formula	theory	enthalpy of mixing ΔH_mix with respect to pure Fm-3m copper and Fm-3m platinum [meV per atom]
Cu3Au-type Cu3Pt	RPBE	-133.7